Computed values

According to DFT (r2SCAN), a Si dangling bond (backed by three N) near the interface of SiO2 on Si3N4 (2.0 Å from interface 1 on the amorphous Si3N4 side) (remark: one site in one model; the glass itself may hold the carrier; the same calculation in HSE06 missed its lab check) has an ε(+1/0) − E_VBM, a-Si3N4 of 0.42 eV.